Calculated properties

tetragonal LiInBr$_{4}$ in I$\bar{4}$ by r2SCAN+rVV10, for one domain at 0 K => unsigned longitudinal piezoelectric modulus d in the c direction 0.0 pC/N